Q: What does HSE06 ΔSCF on r2SCAN+rVV10 geometries give for a C atom (bonded to H and 2 O) of intact adsorbed HCOOH on amorphous InGaZnO4 with 6.9 OH groups/nm² (adsorbate coverage of 0.86 per nm²) (remark: its lab check passed, but had no case like this; one small patch, and a learned potential made the glass; the surface is metastable, as it has a lower form; less sure, as electrons probably drifted into a level that the hole pulls down)?
A: The C 1s core ionization energy (relative to the vacuum level of the surface with no adsorbate, calibrated using one experimental peak) is 294.43 eV.

Task: estimate the r2SCAN ΔSCF on r2SCAN+rVV10 geometries result for a C atom (in C11H21O2; bonded to H and 2 C) of reacted 2,2,6,6-tetramethyl-3,5-heptanedione (enol) (turned into C11H21O2 (with H from the slab, on Si)) on Si(100)-(2×1), with one H on each dimer atom (coverage 0.42 per nm²) (remark: its lab check passed, but had no case like this; other products may be lower).
Answer: C 1s core ionization energy (relative to the vacuum level of the surface with no adsorbate, calibrated using one experimental peak) 288.39 eV